Calculated properties

compound  space group  case  theory  result
K3W2Si2N8  P-4  -  DFT (r2SCAN)  density 4.14 g/cm³; energy above competing phases 50 meV/atom; cohesive energy 5.18 eV/atom; states at Fermi level 0.25 per eV per atom
Ga38AsN37  P3  -  DFT (r2SCAN)  density 6.11 g/cm³; energy above competing phases 33 meV/atom; cohesive energy 4.40 eV/atom
Na2Zr10Bi2N5  I-4m2  -  DFT (r2SCAN)  density 6.55 g/cm³; cohesive energy 5.78 eV/atom; states at Fermi level 0.484 per eV per atom
K4Ta3NbO12  Amm2  -  DFT (r2SCAN)  density 6.39 g/cm³; cohesive energy 6.28 eV/atom
BaSi2S5  Fd-3m  -  DFT (r2SCAN)  density 2.89 g/cm³; energy above competing phases -25 meV/atom; cohesive energy 4.55 eV/atom
CaMgSe2  R-3m  -  r²SCAN+rVV10  density 4.02 g/cm³; energy above competing phases 20 meV/atom; cohesive energy 4.24 eV/atom
Ni18SiSb17  Cm  -  DFT (r2SCAN)  density 8.53 g/cm³; energy above competing phases 84 meV/atom; cohesive energy 3.85 eV/atom; states at Fermi level 0.48 per eV per atom
KZnSiO2(BO3)  I-4  spin-restricted  DFT (r2SCAN)  density 2.67 g/cm³; cohesive energy 5.40 eV/atom